Q: What does HSE06 (relaxed in HSE06) give for interstitial H in non-crystalline In-Zn oxide of metal ratio In:Zn = 1:3 (remark: a learned potential made the glass; not checked against measurements)?
A: The site-to-site spread (SD) of the lowest single-hop O–O proton transfer barrier, q = +1 is 0.24 eV.

Q: What does r2SCAN on r2SCAN+rVV10 geometries give for one HF molecule in vitreous SiO2 (at the bottleneck of one simulation cell, within a ring of 8 Si and 8 O, centered 2.17 Å from the nearest atom of the unperturbed glass, shortest contact H···O 1.58 Å) (remark: not checked against measurements; a learned potential made the glass)?
A: The permeation barrier (highest point on the lowest-barrier path through the glass, relative to the free gas) is 0.09 eV and the diffusion barrier (highest point on the lowest-barrier path through the glass, relative to the lowest-energy site) is 0.44 eV.